DFT results

Compound; Symmetry; System; Theory; Remark; Highest-frequency Γ mode without LO–TO splitting [cm⁻¹]
O6 Ru1 Sc1 Sr2; No. 225; on the lattice of Ba2ScRuO6; PBEsol; without LO-TO splitting; 757
MgZn3S4; R3m; on the lattice of MgZn3Se4; PBEsol; without LO-TO splitting; 320